Computed values

Q: What does DFT-r2SCAN give for the (10-10) surface of LaTiGe3 (P63/mmc)?
A: The work function is 4.09 eV.